First-principles data

When interstitial H in amorphous In-Mg-O with an In/Mg atomic ratio of 5/1 (Δμ = 0 relative to ½H2, EF = CBM, sample 3 with 145 atoms) is calculated with HSE (remark: a learned potential made the glass; not checked against measurements; includes a lasting rearrangement of the glass), the formation energy at the most stable site (charge -1, as a hydroxyl beside two trapped electrons) is 0.66 eV.